Within HSE06, an atomically thin sheet of scandium oxide bromide (ScOBr) is found to have an a-axis length of 3.552 Å, a lattice constant b of 3.949 Å and a thickness between the outermost atoms of 5.797 Å.
A Lu substitutional on Sc (Lu<sub>Sc</sub>) in Sc<sub>2</sub>HfIn (P4/mmm) (1/16 substitution) was studied in GGA-PBEsol, where its a-axis length equals 3.246 Å, its unit-cell edge length c equals 8.398 Å, its mean distance between the dopant and its 12 nearest neighbours equals 3.178 Å and its volume change per atom equals 0.611 %.
CaCo<sub>2</sub>B<sub>2</sub>N (I4/mmm) was studied in r²SCAN, where its a-axis length equals 3.445 Å and its unit-cell edge length c equals 10.41 Å.
Within r²SCAN, La<sub>2</sub>Au<sub>3</sub>ZnGa<sub>4</sub> (P-4m2) is found to have an a-axis length of 4.400 Å and a unit-cell edge length c of 10.61 Å.
Be<sub>3</sub>ZnS<sub>2</sub>Se<sub>2</sub> (Cmm2) was studied in HSE06, where its a-axis length equals 7.265 Å, its lattice constant b equals 7.291 Å and its unit-cell edge length c equals 5.143 Å.
A Ge substitutional on Sn (Ge<sub>Sn</sub>) (site 1 of 2) in InSn<sub>3</sub>Te<sub>4</sub> (P4/mmm) (1/12 substitution) was studied in r²SCAN, where its a-axis length equals 4.454 Å, its unit-cell edge length c equals 12.71 Å, its mean distance between the dopant and its 6 nearest neighbours equals 3.074 Å and its volume change per atom equals -1.085 %.
Sb substituting for Sn (site 1 of 3) in Sn3Ge7C2 (Cm) (1 in 9) was studied in r²SCAN, where its a-axis length equals 14.25 Å, its lattice constant b equals 3.954 Å, its unit-cell edge length c equals 9.517 Å, its mean distance between the dopant and its 4 nearest neighbours equals 2.635 Å and its volume change per atom equals 0.227 %.
Na substituting for Ca in Ca2PdAu (P4/mmm) (1 in 16) was studied in r²SCAN, where its a-axis length equals 3.567 Å, its unit-cell edge length c equals 7.035 Å, its mean distance between the dopant and its 14 nearest neighbours equals 3.281 Å and its volume change per atom equals -0.496 %.